DFT results

Crystal; System; Functional; r_min(Cl–Zn), charge state q = +1 [Å]; Chlorine displacement from the lattice site in the +1 charge state [Å]; r_min(Cl–Zn), charge state q = -1 [Å]; Chlorine displacement from the lattice site in the -1 charge state [Å]
sphalerite (ZnS); point defect Cl_S; DD-RSH-CAM; 2.50; 0.01; 2.31; 0.88